rhombohedral CS<sub>2</sub> (R-3c, No. 167), at 2 GPa by r²SCAN+D3(BJ) -> atomic volume 21.9 Å³/atom